1. reaction 3 MoBr4(g) + 5 SiH3CH3(g) → Mo3Si(s) + 4 SiHBr3(g) + 11/2 H2(g) + 5 CH3(g): rev-vdW-DF2 (remark: this method missed its lab check, putting depositions too far uphill) ΔEel for the reaction 2.92 eV, reaction Gibbs energy at 200 °C with all gaseous species at partial pressures of 1 bar -1.22 eV, reaction Gibbs energy at 300 °C with all gaseous species at partial pressures of 1 bar -1.94 eV, reaction Gibbs energy at 400 °C with all gaseous species at partial pressures of 1 bar -2.67 eV
2. amorphous InGaZnO4 with a surface OH density of 6.9 nm⁻², band of the umbrella of CH3 bonded to Si (2 modes per cell) at the reacting site after the step O-H* + O-SiMe2(NMe2)* → (O)2SiMe2* + HNMe2 (earlier: SiMe2(NMe2)2 binds at O-H and loses NMe2 as HNMe2), cell covering 1.2 square nanometres: rev-vdW-DF2 (remark: such values missed their lab check in r2SCAN+rVV10; one small patch, and a learned potential made the glass; the product may have lower forms) harmonic vibrational frequency (intensity-weighted average) 1218 1/cm
3. amorphous indium-zinc oxide (5:1 In:Zn), In atom (neighbours O at 2.06, 2.10, 2.14, 2.17 and 2.50 Å; nearest metal In at 3.15 Å; 2.62 Å from the defect) at interstitial H (charge +1; as a hydroxyl; nearest metals Zn at 2.4 Å, In at 2.6 Å, In at 2.7 Å, In at 3.0 Å and In at 3.1 Å): r2SCAN ΔSCF (remark: not checked against measurements; a learned potential made the glass; without the cell's charged background, about 0.2 eV higher per unit of positive charge) In 3d core-level binding energy shift relative to the In average in the defect-free film 0.20 eV
4. ZnTe (zinc telluride), N-for-Te substitution, charge -1, Td symmetry, local vibrational mode: the highest of 2, 3-fold degenerate: RPBE at r2SCAN's lattice harmonic vibrational frequency (64-site supercell, single k-point) 496 1/cm
5. amorphous indium-zinc oxide (1:5 In:Zn), O atom (bonded to 4 Zn; 3.46 Å from the defect) at an O vacancy (charge +2; the missing O was bonded to 4 Zn; nearest metals Zn at 2.0 Å, Zn at 2.1 Å, Zn at 2.3 Å, Zn at 2.5 Å and Zn at 3.3 Å): LAK on r2SCAN geometries (remark: such values missed their lab check; a learned potential made the glass; includes a lasting rearrangement of the glass) ¹⁷O quadrupolar coupling constant C_Q -2.79 MHz
6. Ga_Al substitutional defect near the Al2O3/GaN(0001) interface, Al2O3/GaN interface #2 (N-polar, (000-1)), 1.1 Å on the amorphous Al2O3 side, bonded to 1N+4O: r2SCAN meta-GGA (remark: one site in one model; shallow levels aren't counted) q (E_VBM ≤ EF ≤ E_CBM, GaN) 0.00 e
7. hydroxylated α-quartz SiO2(10-10) with 7.6 vicinal Si–OH per nm², band of the Si-O stretch of OH bonded to Si (mixed with the motion of the slab's own bonds; bend of OH bonded to Si; the 2nd highest in wavenumber of 3 such; 2 modes per cell) at the reacting site after the step O-H* + HfCl4 → O-HfCl3* + HCl, cell covering 1.3 square nanometres: rev-vdW-DF2 (remark: not checked against measurements; the product may have lower forms; less sure, as it couples to atoms that were held) IR intensity per cell with the field normal to the surface 95 km/mol
8. TaSi2 (tantalum silicide) (space group #180), H interstitial, most stable position, H coordination: 2 Si + 2 Ta, H source: H2(g): PBEsol on rescaled r2SCAN geometries (remark: not checked against measurements) E_sol (no ZPE) 0.79 eV, solution energy including r2SCAN zero-point energy 0.86 eV